Calculated properties

## Y2Rh2Zn (space group Immm)
r2SCAN+rVV10 results
mean atomic volume: 19.6 Å3/atom

## MnCo3Al2(110) surface (space group P4/mmm)
RPBE results
remark: on (110), next to Al, Co and Mn
RPBE dissociative adsorption energy of N2 (adjacent fragments): -0.86 eV

## lithium zirconium nitride (Li2ZrN2) (space group P-3m1)
DFT (r2SCAN) results
lowest antisite pair formation energy: 2.73 eV

## Ru2TiSi (space group Fm-3m), (110) surface
DFT (r2SCAN) results
DFT-r2SCAN adsorption energy of atomic hydrogen: -0.84 eV
DFT-r2SCAN OH adsorption energy: -1.191 eV
r2SCAN adsorption energy of H relative to that of OH: 0.35 eV

## ordered Zr0.5Ti0.5S3 (space group Pm)
optB86b-vdW results
mean atomic volume: 19.6 Å3/atom

## RbNa3Li12Ge4O16 (space group I4/m)
DD-r2SCANH with spin-orbit coupling results
computed energy gap: 7.96 eV

## Ta8W (space group I4/mmm)
DFT-PBEsol results
ΔEf: -0.02 eV/atom

## Ti6IrGa (space group Pm-3)
DFT (r2SCAN) results
ΔEf: -0.47 eV/atom

## Li2VO3 (space group Cmcm)
r2SCAN+U results
remark: the magnetic order is undecided
magnetic moment per atom: 0.00 μ_B/atom

## PdSe (space group R-3m)
r2SCAN+rVV10 results
magnetic moment per atom: 0.00 μ_B/atom

## RbSb(100) surface (space group P2_1/c)
r2SCAN+rVV10 results
surface energy σ: 0.20 J/m^2

## Co3CuAl4 (space group P4/mmm)
DFT (r2SCAN) results
mean atomic volume: 11.8 Å3/atom

## Y4C5 (space group Pbam), (110) surface
RPBE results
remark: on (110), nearest to Y
Ea(H2(g) dissociative adsorption, RPBE): 0.15 eV

## ScAsS (space group P4/nmm)
DFT (r2SCAN) results
magnetic moment per atom: 0.00 μ_B/atom

## La4ThN5 (space group I4/m)
DFT (r2SCAN) results
density: 7.77 g/cc
energy relative to competing phases: 2 meV atom⁻¹
crystal binding energy relative to isolated atoms: 6.18 eV/atom
Fermi-level density of states: 0.20 per eV per atom

## PbBi2Se4 (space group R-3m)
r2SCAN+rVV10 results
density: 7.70 g/cc
energy relative to competing phases: 1 meV atom⁻¹
crystal binding energy relative to isolated atoms: 3.22 eV/atom